K5PdAuO2 [P4/mmm, tetragonal]
functional: r²SCAN+rVV10
E(VB) − E(VB−1): 0.00 eV

AgNbO3 [Cmcm, orthorhombic]
functional: r²SCAN
E(VB) − E(VB−1): 0.00 eV

KSrHgBi [F-43m]
functional: r²SCAN+rVV10
E(VB) − E(VB−1): 0.49 eV

Ac2MgN2Br2 [I4/mmm, tetragonal]
functional: r²SCAN+rVV10
E(VB) − E(VB−1): 0.76 eV

Ba2Sr2Bi2Se [I4/mmm]
functional: r²SCAN+rVV10
E(VB) − E(VB−1): 0.10 eV

(HBr)(HI) [Cm, monoclinic]
functional: r²SCAN+rVV10
E(VB) − E(VB−1): 0.41 eV

AuPaBr6 [P-1]
functional: r²SCAN+rVV10
E(VB) − E(VB−1): 0.20 eV

SrZr2F10 [C2/c, monoclinic]
functional: r²SCAN
E(VB) − E(VB−1): 0.00 eV

C13H11NO5 [P-1, triclinic]
functional: r²SCAN+rVV10
E(VB) − E(VB−1): 0.24 eV

BaAs [Immm, orthorhombic]
functional: r²SCAN+rVV10
E(VB) − E(VB−1): 0.64 eV

KTl2PrI6 [R3, rhombohedral]
functional: r²SCAN+rVV10
E(VB) − E(VB−1): 0.21 eV

Li2MgGeO4 [Pmn21, orthorhombic]
functional: r²SCAN
E(VB) − E(VB−1): 0.00 eV